Calculated properties

[HSE06 on r²SCAN geometries] In-Zn-O in the amorphous phase (In:Zn at. ratio 1:2), O atom (bonded to 1 In and 3 Zn; 3.04 Å from the defect) at an O vacancy holding one H (charge -1; as H on metal; the missing O was bonded to 4 Zn; nearest metals Zn at 1.6 Å, Zn at 1.6 Å, Zn at 1.8 Å, Zn at 2.1 Å and Zn at 3.3 Å) (remark: such values missed their lab check; a learned potential made the glass; it may ionize in a larger cell; metals trap two of the electrons, and in HSE06 such forms are almost never as stable as charge +1): ¹⁷O quadrupolar coupling constant C_Q = 1.86 MHz